Computed values

crystal & space group & theory & result \\
\hline
monoclinic nickel phosphorus triselenide & C2/m & r2SCAN+rVV10 & first moment of the normalized nickel partial phonon density of states 153 cm-1; first moment of the normalized phosphorus partial phonon density of states 376 cm-1; first moment of the normalized selenium partial phonon density of states 147 cm-1 \\
half-Heusler PtMgSb & - & r²SCAN & temperature coefficient of resistance (TCR) at 300 K 0.35 % per K; resistivity ρ at T = 77 K 2.2 uOhm cm; resistivity of a 8 nm nanowire along the most favorable of the three axes at 300 K 23 uOhm cm; current-weighted electron mean free path at 300 K 10 nm; Drude relaxation time at 300 K 11 fs; electronic thermal conductivity κ$_e$ at 300 K estimated using the Wiedemann-Franz law 63 W m⁻¹ K⁻¹ \\